Task: estimate the transition-state theory with Eckart tunneling on ωB97M-V//ωB97X-D3(BJ) result for the O-transfer channel of the gas-phase Ru(CO)3 + N2O reaction leading to RuO(CO)3 + N2 (remark: this method missed its lab check on rates; spin-contaminated; overstated, as the saddle lies below the reactants; a far lower saddle may exist).
Answer: log10 of the reaction efficiency k/k_coll at 100 °C in the high-pressure limit -3.6, log10 of the reaction efficiency k/k_coll at 200 °C in the high-pressure limit -3.8, log10 of the reaction efficiency k/k_coll at 300 °C in the high-pressure limit -3.9 and log10 of the reaction efficiency k/k_coll at 400 °C in the high-pressure limit -3.9

Task: estimate the rev-vdW-DF2 result for the band of the symmetric C-H stretch of CH3 bonded to C (2 modes per cell) at the reacting site before the step N-Hf(NH2)(NEtMe)2* + NH3 → N-Hf(NH2)2(NEtMe)* + HNEtMe (earlier: Hf(NEtMe)4 binds at N-H and loses NEtMe as HNEtMe, then NH3 replaces the grafted group's NEtMe with NH2, releasing HNEtMe) on β-phase Si3N4 (0001) surface with areal densities of 6.0 NH2/nm² and 6.0 NH/nm² (in-plane cell area of 1.5 nm²).
Answer: ⟨d⟩ of the stretching bonds 1.103 Å

Task: estimate the r2SCAN on HSE06 geometries result for Os on Mg's site in MgO [Fm-3m] (charge +1, spin 1/2, about D4h symmetry, nucleus: O with 6 Mg at 2.07 to 2.11 Å, 4.69 Å from the atom with the most spin, mean of 8 alike).
Answer: ¹⁷O quadrupole coupling constant -0.13 MHz and spin density integrated over the atom's Voronoi cell 0.001 electrons

Q: What does harmonic transition-state theory on rev-vdW-DF2 give for the reaction Al(dmap)(CH3)2* → Al(dmap)(CH3)* + CH3* on Al-terminated NiAl(100) (dmap: 1-dimethylamino-2-propoxide) (remark: this method missed its lab check on barriers; no saddle, as the path falls straight to the products)?
A: The base-10 logarithm of the forward reaction rate constant in s⁻¹ at 200 °C is 12.7, the base-10 logarithm of the forward reaction rate constant in s⁻¹ at 300 °C is 12.7, the base-10 logarithm of the forward reaction rate constant in s⁻¹ at 400 °C is 12.7, the log10 of the reverse rate constant in s⁻¹ at 300 °C, per site at unit coverages is 7.5 and the log10 γ at 300 °C, γ = reaction probability per gas-surface collision is 0.0.

Task: estimate the DD-PBE0 on HSE06 geometries result for the oxygen–oxygen complex (O(i)–O(i)) in ferroelectric orthorhombic HfO2 (charge +1, spin 1/2, about C1 symmetry, nucleus: O with 3 Hf at 2.06 to 2.18 Å, 3.36 Å from the atom with the most spin) (remark: this charge is never the stable one; the electron may be partly the host's own).
Answer: isotropic ¹⁷O HFCC -3.67 MHz, anisotropic ¹⁷O hyperfine coupling constant b (A∥ = a + 2b) -3.59 MHz, ¹⁷O quadrupole coupling constant 1.66 MHz and spin density integrated over the atom's Voronoi cell 0.020 electrons

Task: estimate the r2SCAN+rVV10 on rev-vdW-DF2 geometries result for an ordered monolayer of the sulfonic acid C18H38O3S (R-SO3H → RSO3* + H*, R = octadecyl, H* on a surface anion) on pristine (110) surface of rutile SnO2 (coverage 3.11 molecules nm⁻², 2 per surface cell) (remark: not checked against measurements; sensitive to the slab's thickness).
Answer: average reaction energy per adsorbate (uncoated surface and gas as reference, negative = favourable) -4.47 eV

Q: What does harmonic transition-state theory on rev-vdW-DF2 give for SiCl2CH3* → SiClCH3* + Cl* on the Si-terminated Mo5Si3(110) surface (remark: this method missed its lab check on barriers)?
A: The base-10 logarithm of the forward reaction rate constant in s⁻¹ at 200 °C is 10.0, the base-10 logarithm of the forward reaction rate constant in s⁻¹ at 300 °C is 10.5, the base-10 logarithm of the forward reaction rate constant in s⁻¹ at 400 °C is 10.8 and the log10 of the reverse rate constant in s⁻¹ at 300 °C, per site at unit coverages is 3.4.

Q: What does PBEsol ΔSCF on r2SCAN+rVV10 geometries give for an Al atom (in CH3AlCl; bonded to C and Cl, and to 2 O of the surface) of reacted AlMe2Cl (split into CH3AlCl (on Cu and O) and CH3O (with O from the slab, with no bond to the surface)) on bare Cu2O(111) (coverage 0.81 per nm²) (remark: not checked against measurements; another termination may be more stable; the surface is metastable, as it has a lower form; other products may be lower)?
A: The ΔBE(Al 2p3/2) vs. Al bonded to 2 C and Cl in AlMe2Cl(g) is -1.13 eV.

Task: estimate the r²SCAN result for an O atom (bonded to 2 In and 1 Ga at 1.83 to 2.25 Å) in a-In–Ga–Zn–O with cation ratio In:Ga:Zn = 3:1:1 (pristine, quenched model 5) (remark: such values missed their lab check; a learned potential made the glass).
Answer: ¹⁷O quadrupole coupling C_Q (eQV_zz/h) -5.44 MHz and quadrupolar asymmetry parameter ηQ 0.24

Task: estimate the r²SCAN result for interstitial O near the interface of amorphous HfO2 on amorphous InGaZnO4 (3.2 Å into the amorphous HfO2 from interface 2, bonded to 1 Hf + 1 O at charge +2, bonded to 1 Ga + 2 In + 1 Zn at charge -2) (remark: one site in one model; one charge is only metastable; the defect moves or rebonds away from this site; its depth differs with its charge; the same calculation in HSE06 missed its lab check).
Answer: 0/-1 CTL referenced to the VBM of amorphous InGaZnO4 1.61 eV

Task: estimate the LAK on r2SCAN geometries result for ZnO (space group P6_3mc) doped with 5.9×10²⁰ cm⁻³ of Be replacing 1.39% of the Zn atoms (periodic charge-neutral doping, pristine r2SCAN lattice constants, SOC not included) (remark: not checked against measurements).
Answer: dopant scattering strength for electrons 0.54 eV from the band edge at scattering vector 0.40 Å⁻¹, as rms matrix element times cell volume 47 eV Å³

Task: estimate the LAK on r2SCAN geometries result for an O atom (bonded to 4 Ga; 3.44 Å from the defect) at interstitial H (charge +1; as a hydroxyl; nearest metals Ga at 2.4 Å, Ga at 2.5 Å, In at 3.0 Å, Ga at 3.2 Å and Ga at 3.3 Å) in amorphous In-Ga oxide (In:Ga = 1:2) (remark: such values missed their lab check; a learned potential made the glass; includes a lasting rearrangement of the glass).
Answer: ¹⁷O quadrupole coupling C_Q (eQV_zz/h) 2.88 MHz

Task: estimate the RPBE//rev-vdW-DF2 result for AlH(CH3)(ads) → Al(CH3)(ads) + H(ads) on Al/Cu-terminated θ-CuAl2(101) (remark: this method puts whole depositions too far uphill).
Answer: reaction energy E_rxn, non-interacting separate adsorbates -0.21 eV

Task: estimate the RPBE//r2SCAN+rVV10 result for the etch step SOCl2(g) → Cl (on 2 La) + SOCl (on 1 La and 1 O), with the surface's La-O formed (SOCl2 breaking its S-Cl bond) on bare hexagonal La2O3(0001) (1.20 nm² cell) (remark: not checked against measurements; a barrierless path may exist; the path starts from an adduct; the saddle covers only a later part of the step).
Answer: forward barrier from the adsorbed state 0.17 eV and barrier height relative to the separated reactants 0.19 eV

Task: estimate the PBE0-D3(BJ)/SMD//B3LYP-D4 with 12 explicit outer waters result for the binding of Br⁻ to [Pt(H2O)4]²⁺ in aqueous solution to form [PtBr(H2O)3]⁺ and H2O (remark: the same calculation in ωB97M-V/SMD missed its lab check; the method's mean absolute error on like measurements is 3.3 log units).
Answer: log10 of the stability constant at 25 °C 5.2

Q: What does HSE06 ΔSCF give for an O atom (bonded to 1 H at 0.98 Å and 2 Hf at 2.22 to 2.32 Å; bonded to the added H; 5.7 Å into the amorphous HfO2 from the interface) at interstitial H (charge +1; 5.6 Å into the amorphous HfO2 from the interface) in a stack of amorphous HfO2 film on amorphous In3GaZn2O8 (remark: atoms' shifts narrowly missed their lab check; one small model of the interface)?
A: The O 1s CLS vs. mean BE inside defect-free a-HfO2 is 1.75 eV.

Q: What does GGA-PBEsol give for the band of the symmetric C-H stretch of CH3 bonded to C (3 modes per cell) at the reacting site after the step Si-H* + Hf(NEtMe)4 → Si-Hf(NEtMe)3* + HNEtMe on Si0.5Ge0.5(100)-(2×1), with one H on each dimer atom (1.2 nm² cell) (remark: one random arrangement of the alloy; the product may have lower forms)?
A: The ⟨d⟩ of the stretching bonds is 1.103 Å.

Task: estimate the HSE06 ΔSCF on r2SCAN geometries result for an O atom (of a hydroxyl; neighbours In at 2.09 Å (which has 5 O), In at 2.18 Å (5 O); H at 0.968 Å; 0.97 Å from the defect) at interstitial H (charge +1; as a hydroxyl; nearest metals In at 2.5 Å, In at 2.6 Å, Ga at 2.9 Å, In at 3.2 Å and In at 3.5 Å) in InGaZnO4 in a low-density amorphous state at 5.53 g/cm³ (remark: a learned potential made the glass; without the cell's charged background, about 0.2 eV higher per unit of positive charge).
Answer: ΔBE(O 1s) relative to the O mean in the defect-free film 1.71 eV

Q: What does harmonic transition-state theory on optB88-vdW//rev-vdW-DF2 give for the reaction CCHCHCHC* → CHCHCHC* + C* on Ru/Si-terminated CsCl-type RuSi(110) precovered with 14.4 Si per nm² (in-plane cell area 0.97 nm²) (remark: the same calculation in rev-vdW-DF2 missed its lab check on clean surfaces' barriers; the surface itself rearranges; the barrier may be too high, as the path starts above the reactants' lowest state; the layer rearranges into a higher form than its reference, and a lower one may exist)?
A: The base-10 logarithm of the forward reaction rate constant in s⁻¹ at 200 °C is -4.1, the base-10 logarithm of the forward reaction rate constant in s⁻¹ at 300 °C is -1.1, the base-10 logarithm of the forward reaction rate constant in s⁻¹ at 400 °C is 1.0 and the log10 of the reverse rate constant in s⁻¹ at 300 °C, per site at unit coverages is 2.4.

Q: What does PBEsol ΔSCF on HSE06 geometries give for an O atom (bonded to 1 Si at 1.60 Å and 1 Ga at 1.84 Å with an angle of 129°; 2.9 Å from the defect's centre; 1.0 Å into the amorphous SiO2 from the interface) at an N vacancy (charge -1; 0.6 Å into the GaN from the interface) in a stack of SiO2 on (1-100) GaN (remark: atoms' shifts narrowly missed their lab check; one small model of the interface)?
A: The O 1s CLS vs. mean BE inside defect-free a-SiO2 is -2.09 eV, the initial-state contribution to the O 1s core-level shift relative to the mean line position inside defect-free amorphous SiO2 is -0.92 eV and the final-state contribution to the O 1s core-level shift relative to the mean line inside defect-free amorphous SiO2 is -1.17 eV.

Q: What does HSE06 on r2SCAN geometries give for an O atom (bonded to 4 Zn at 1.91 to 2.07 Å) in amorphous Ga-Zn-O with Ga:Zn = 1:5 (pristine, quenched model 4) (remark: such values missed their lab check; a learned potential made the glass)?
A: The ¹⁷O quadrupole coupling C_Q (eQV_zz/h) is -2.25 MHz.

Q: What does BEEF-vdW on rescaled rev-vdW-DF2 geometries give for a single In_Si defect in the first atomic layer of TiSi(210) (Si/Ti termination) (unit-cell axes b < c < a) (remark: the same calculation in rev-vdW-DF2 missed its lab check on pure metals)?
A: The substitution energy of In for Si (In referenced to gas-phase InH3 minus 3/2 H2, Si to solid Si) is -0.93 eV and the ΔE_seg (this site minus the equivalent site at 5.0 Å depth) is -1.45 eV.

Task: estimate the HSE06 on r2SCAN geometries result for a Ga atom (bonded to 5 O; to 6 O without the defect; 2.64 Å from the defect) at interstitial H (charge +1; as a hydroxyl; nearest metals Ga at 2.3 Å, Ga at 2.6 Å, Ga at 2.7 Å, Ga at 2.7 Å and Ga at 2.9 Å) in am-Ga2O3 (remark: such values missed their lab check; a learned potential made the glass).
Answer: ⁷¹Ga quadrupolar coupling constant C_Q -19.7 MHz

Q: What does r²SCAN give for InSb (F-43m) with Zn on 1.56% of the In sites (2.3×10²⁰ cm⁻³) (periodic array of neutral dopants, at the undoped r2SCAN+rVV10 lattice, site symmetry -43m) (remark: not checked against measurements)?
A: The average Zn nearest-neighbor distance is 2.652 Å, the Zn off-centering distance is 0.00 Å and the average nearest-neighbor distance of the replaced atom in the undoped crystal is 2.824 Å.